Task: estimate the HLE17 result for RbKAgSb (Ama2).
Answer: mean electron mass 0.28 m_e

Task: estimate the mBJ result for ordered Mg₀.₅Zn₀.₅S (P4̄m2) ((001)-plane biaxial strain: +2%).
Answer: computed smallest direct gap 4.059 eV